Simulation summary

r2SCAN+rVV10 predicts that monoclinic C12H8Cu2N4S3 (space group P2/c, No. 13) has a mean Bader basin volume (Cu) of 13.3 Å³, a mean Bader basin volume (C) of 10.5 Å³, a mean Bader basin volume (N) of 16.2 Å³, a mean Bader basin volume (H) of 6.2 Å³ and a mean Bader basin volume (S) of 25.6 Å³.
DFT-r2SCAN gives hexagonal LaPdCd (space group P-62m, No. 189) a mean Bader basin volume (La) of 23.1 Å³, a mean Bader basin volume (Pd) of 25.2 Å³ and a mean Bader basin volume (Cd) of 23.4 Å³.
DFT-r2SCAN gives tetragonal Pd12Pt3In (space group P4/mmm, No. 123) a mean Bader basin volume (Pd) of 14.9 Å³, a mean Bader basin volume (Pt) of 17.0 Å³ and a mean Bader basin volume (In) of 14.2 Å³.
DFT-r2SCAN predicts that monoclinic La3Co4Zn2 (space group C2/m, No. 12) has a mean Bader basin volume (La) of 24.1 Å³, a mean Bader basin volume (Co) of 17.6 Å³ and a mean Bader basin volume (Zn) of 18.2 Å³.
r2SCAN+rVV10 predicts that monoclinic Tl3Pb2UTe6 (space group C2/m, No. 12) has a mean Bader basin volume (Tl) of 32.1 Å³, a mean Bader basin volume (Pb) of 27.7 Å³, a mean Bader basin volume (U) of 22.5 Å³ and a mean Bader basin volume (Te) of 41.5 Å³.
DFT-r2SCAN predicts that Zr2Si (space group I4/mcm) has a mean Bader basin volume (Zr) of 18.2 Å³ and a mean Bader basin volume (Si) of 21.8 Å³.
r2SCAN+rVV10 gives monoclinic InGa5I6 (space group C2/m, No. 12) a mean Bader basin volume (In) of 30.4 Å³, a mean Bader basin volume (Ga) of 24.5 Å³ and a mean Bader basin volume (I) of 45.1 Å³.
r2SCAN+U predicts that Ca2Fe7O11 (space group C2/m) has a mean Bader basin volume (Ca) of 10.9 Å³, a mean Bader basin volume (Fe) of 8.3 Å³ and a mean Bader basin volume (O) of 12.1 Å³.
r2SCAN+U gives cubic TiGeF6 (space group Fm-3m, No. 225) a mean Bader basin volume (Ti) of 6.5 Å³, a mean Bader basin volume (Ge) of 14.2 Å³ and a mean Bader basin volume (F) of 16.4 Å³.
r2SCAN+rVV10 predicts that Fe2RhSe4 (space group C2/m) has a mean Bader basin volume (Fe) of 11.3 Å³, a mean Bader basin volume (Rh) of 15.1 Å³ and a mean Bader basin volume (Se) of 24.5 Å³.
r2SCAN+rVV10 predicts that triclinic C17H9Cl2NO3Zn (space group P-1, No. 2) has a mean Bader basin volume (N) of 13.3 Å³, a mean Bader basin volume (H) of 6.2 Å³, a mean Bader basin volume (Zn) of 11.1 Å³, a mean Bader basin volume (C) of 9.3 Å³, a mean Bader basin volume (O) of 15.2 Å³ and a mean Bader basin volume (Cl) of 33.2 Å³.
r2SCAN+rVV10 predicts that triclinic C12H8CdN2O3S2 (space group P-1, No. 2) has a mean Bader basin volume (N) of 13.5 Å³, a mean Bader basin volume (H) of 6.1 Å³, a mean Bader basin volume (Cd) of 16.5 Å³, a mean Bader basin volume (C) of 9.7 Å³, a mean Bader basin volume (O) of 15.9 Å³ and a mean Bader basin volume (S) of 18.6 Å³.
DFT-r2SCAN predicts that Ba2Pt2Cu (space group Immm) has a mean Bader basin volume (Ba) of 26.1 Å³, a mean Bader basin volume (Pt) of 27.1 Å³ and a mean Bader basin volume (Cu) of 19.2 Å³.
DFT-r2SCAN predicts that trigonal ScZr3Al8 (space group P3m1, No. 156) has a mean Bader basin volume (Sc) of 12.3 Å³, a mean Bader basin volume (Zr) of 17.6 Å³ and a mean Bader basin volume (Al) of 18.3 Å³.
r2SCAN+rVV10 predicts that K3Bi5Cu2S10 (space group Pnnm) has a mean Bader basin volume (K) of 21.2 Å³, a mean Bader basin volume (Bi) of 21.8 Å³, a mean Bader basin volume (Cu) of 14.2 Å³ and a mean Bader basin volume (S) of 30.1 Å³.
r2SCAN+rVV10 gives orthorhombic Na2PdCl5 (space group Cmcm, No. 63) a mean Bader basin volume (Na) of 9.2 Å³, a mean Bader basin volume (Pd) of 14.1 Å³ and a mean Bader basin volume (Cl) of 31.4 Å³.
DFT-r2SCAN gives orthorhombic Zr6Co2Zn (space group Immm, No. 71) a mean Bader basin volume (Zr) of 18.5 Å³, a mean Bader basin volume (Co) of 20.2 Å³ and a mean Bader basin volume (Zn) of 23.8 Å³.
DFT-r2SCAN gives tetragonal CuAgAl (space group I4mm, No. 107) a mean Bader basin volume (Cu) of 15.4 Å³, a mean Bader basin volume (Ag) of 19.0 Å³ and a mean Bader basin volume (Al) of 8.6 Å³.
DFT-r2SCAN predicts that orthorhombic Ba5Au6 (space group Cmmm, No. 65) has a mean Bader basin volume (Ba) of 29.5 Å³ and a mean Bader basin volume (Au) of 35.1 Å³.
DFT-r2SCAN predicts that Cs2SnP4O13 (space group P-1) has a mean Bader basin volume (Cs) of 36.7 Å³, a mean Bader basin volume (Sn) of 9.5 Å³, a mean Bader basin volume (P) of 2.9 Å³ and a mean Bader basin volume (O) of 17.1 Å³.
DFT-r2SCAN gives Al5Si (space group Cm) a mean Bader basin volume (Al) of 14.4 Å³ and a mean Bader basin volume (Si) of 21.6 Å³.
r2SCAN+rVV10 gives triclinic C5H5N9O6 (space group P-1, No. 2) a mean Bader basin volume (C) of 8.0 Å³, a mean Bader basin volume (H) of 3.3 Å³, a mean Bader basin volume (O) of 15.6 Å³ and a mean Bader basin volume (N) of 11.0 Å³.
DFT-r2SCAN gives rhombohedral Ba2Mg16Al (space group R3m, No. 160) a mean Bader basin volume (Ba) of 32.0 Å³, a mean Bader basin volume (Mg) of 22.4 Å³ and a mean Bader basin volume (Al) of 45.2 Å³.
DFT-r2SCAN predicts that rhombohedral La6UO12 (space group R-3, No. 148) has a mean Bader basin volume (La) of 19.1 Å³, a mean Bader basin volume (U) of 14.8 Å³ and a mean Bader basin volume (O) of 15.6 Å³.